Calculated properties

Q: What does r2SCAN + SOC give for Sr7Zr(BO3)6 (space group R-3)?
A: The hole-band spin splitting is 0.00 meV, the valence-band spin-splitting coefficient α is 0.00 eV Å, the SOC-induced conduction-band spin splitting is 0.00 meV and the linear spin-splitting coefficient of the conduction band is 0.00 eV Å.

Q: What does r2SCAN give for Li3AgSe2 (space group #72)?
A: The distance between the nearest silver and selenium atoms is 2.47 angstrom and the distance between the nearest lithium and selenium atoms is 2.57 angstrom.

Task: estimate the r2SCAN result for Mg2Pd4Zn3 (space group #12).
Answer: mean atoms-in-molecules (AIM) basin volume for Mg 5.3 Å^3, mean atoms-in-molecules (AIM) basin volume for Pd 20.3 Å^3 and mean atoms-in-molecules (AIM) basin volume for Zn 13.6 Å^3

Task: estimate the r2SCAN result for YScNi2 (space group #38).
Answer: imaginary dielectric function ε2 (interband only) at 3 eV 12 and imaginary dielectric function ε2 (interband only) at 5 eV 7.2

Task: estimate the r2SCAN+rVV10 result for La6Au2NS (space group P21/c).
Answer: magnitude of e²qQ/h at the S site 1.07 MHz and highest S NQR frequency 0.586 MHz

Task: estimate the HSE06 result for V4O5F7 (space group #1).
Answer: calculated min. direct gap 3.13 eV

Q: What does r2SCAN give for Sr8PtP2 (space group C2/m)?
A: The elastic constant C46 is 1.5 GPa.

Q: What does r2SCAN + SOC give for Ba3Y2WO9 (space group #164)?
A: The hole-band spin splitting is 0.00 meV, the valence-band spin-splitting coefficient α is 0.00 eV Å, the CB split-off energy is 0.35 eV, the SOC-induced conduction-band spin splitting is 0.00 meV and the linear spin-splitting coefficient of the conduction band is 0.00 eV Å.